First-principles data

[r2SCAN+rVV10] PbSiPAs [R3m]: mean Fermi velocity = 10.46 10⁵ m/s
[PBE] ordered PbSe₀.₅Te₀.₅ [R3̄m], with the lattice vectors of Hg₂SeTe: mean distance to the nearest neighbour = 2.956 Å, mean distance from the Pb site to its 6 nearest neighbours = 2.990 Å
[WC] zinc-blende Sn₀.₅Ge₀.₅: volume = 28.6 Å³ per atom
[SevenNet-l3i5 (machine-learned potential)] Sn₂CdZnO₄ [P4/mmm]: volume = 14.4 Å³ per atom
[WC] La₃TiAl₂O₉ [Cmmm], +0.8% biaxial strain parallel to (001): density of states within about 0.4 eV of the Fermi level = 0.244 states/eV per atom, spin polarisation near the Fermi level = 43.24 %, largest spin moment on one atom = 0.653 μB
[PBE] Ni4Ti3Al [Im-3m]: formation energy = -0.42 eV per atom
[LDA] In4P3As [I-42m]: bulk modulus = 68 GPa
[PET-OMat-S (machine-learned potential)] Zr₄Al₂CN [P3̄1m]: volume = 17.0 Å³ per atom
[HSE06] Cs2TiF6 [P-3m1]: calculated band gap = 7.17 eV
[PBE] LiCuCl2 [P4/mmm] (remark: without LO-TO splitting): highest zone-center phonon = 210 cm⁻¹
[PBEsol] Ga₂Ir [P4/mmm], with the lattice vectors of Ga₂Cu: calculated band gap = 0.00 eV
[PBE+D3] H4NF [P63mc] (remark: doubtful): hole mass (harmonic mean over directions) = 6.528 m_e
[PBE] Fe₂SiO₄ [Fmm2] (remark: doubtful): density of states within about 0.4 eV of the Fermi level = 0.451 states/eV per atom
[vdW-DF-cx] Ru2NiAl [Fm-3m], at 6 GPa: density of states within about 0.2 eV of the Fermi level = 1.095 states/eV per atom, mean Fermi velocity = 2.791 10⁵ m/s
[MACE-MPA-0 (machine-learned potential)] ZrGeTe [P4/nmm] (remark: doubtful: it relaxed to a cell whose proportions differ from the given one's by over 8%): shear modulus (Hill average) = 67.67 GPa, Young's modulus (Hill average) = 162.2 GPa, elastic constant C11 = 173.7 GPa, elastic constant C12 = 61.00 GPa, elastic constant C13 = 54.07 GPa, elastic constant C33 = 129.8 GPa
[PBE] L1₁-ordered PtCu: volume = 14.0 Å³ per atom